Simulation summary

At the CCSD(T)//ωB97X-D3(BJ) level, the gas-phase dissociative ionization e⁻ + Hdmamp → (CH3)2NCH2C(CH3)2⁺ (rearranged) + OH + 2 e⁻ (parent molecule: 1-dimethylamino-2-methyl-2-propanol) shows a thermochemical threshold energy at 0 K of 9.49 eV.
According to PBE0-D3(BJ)//ωB97X-D3(BJ), the gas-phase dissociative ionization e⁻ + Sc(tBu)Cl2 → Sc(tBu)Cl + Cl⁺ + 2 e⁻ (remark: not checked against measurements) has a thermochemical threshold energy at 0 K of 18.27 eV.
According to ωB97M-V//ωB97X-D3(BJ), the gas-phase dissociative electron attachment e⁻ + MnCp(CO)2(NCMe) → MnCp(CO)2⁻ + MeCN (NCMe: acetonitrile) (remark: not checked against measurements; the double hybrid and the other functionals disagree) has a thermochemical threshold energy at 0 K of -0.15 eV.
At the PBE0-D3(BJ)//ωB97X-D3(BJ) level, the gas-phase dissociative electron attachment e⁻ + Si(OMe)3(Me-amd) → Si(OMe)3⁻ + Me-amd (Me-amd: N,N'-dimethylacetamidinato) (remark: not checked against measurements) shows a thermochemical threshold energy at 0 K of 2.89 eV.
At the B2GP-PLYP-D3(BJ)//ωB97X-D3(BJ) level, the gas-phase dissociative electron attachment e⁻ + S(OtBu)2 → S(OtBu) + OtBu⁻ (remark: not checked against measurements) shows a thermochemical threshold energy at 0 K of 0.91 eV.
According to B2GP-PLYP-D3(BJ)//ωB97X-D3(BJ), the reaction Sc(OAc)3(g) + e⁻ → Sc(OAc)2⁺(g) + OAc(g) + 2e⁻ (remark: not checked against measurements) has a thermochemical threshold energy at 0 K of 11.44 eV.
According to CCSD(T)//ωB97X-D3(BJ), the gas-phase dissociative ionization e⁻ + MnBr(CO)3 → Mn(CO)3⁺ + Br + 2 e⁻ (remark: not checked against measurements; some of this molecule's thresholds have a large triples correction) has a thermochemical threshold energy at 0 K of 10.53 eV.
According to CCSD(T)//ωB97X-D3(BJ), the gas-phase dissociative electron attachment e⁻ + YEt2(OH) → YEt2⁻ (rearranged) + OH (remark: not checked against measurements) has a thermochemical threshold energy at 0 K of 4.59 eV.
According to PBE0-D3(BJ)//ωB97X-D3(BJ), the gas-phase dissociative electron attachment e⁻ + ScH(OiPr)2 → ScH(OiPr)⁻ + OiPr (remark: not checked against measurements) has a thermochemical threshold energy at 0 K of 4.28 eV.
At the CCSD(T)//ωB97X-D3(BJ) level, the gas-phase dissociative ionization e⁻ + HfCl4(AsH3) → HfCl3(AsH3) + Cl⁺ + 2 e⁻ (remark: not checked against measurements) shows a thermochemical threshold energy at 0 K of 18.02 eV.
According to PBE0-D3(BJ)//ωB97X-D3(BJ), the gas-phase dissociative electron attachment e⁻ + AsCl2(OiPr) → AsCl(OiPr) + Cl⁻ (remark: not checked against measurements) has a thermochemical threshold energy at 0 K of -0.13 eV.
At the CCSD(T)//ωB97X-D3(BJ) level, the gas-phase dissociative electron attachment e⁻ + Co(CO)(NO)(NCMe) → Co(NO)(NCMe)⁻ + CO (NCMe: acetonitrile) (remark: not checked against measurements; some of this molecule's thresholds have a large triples correction) shows a thermochemical threshold energy at 0 K of 0.35 eV.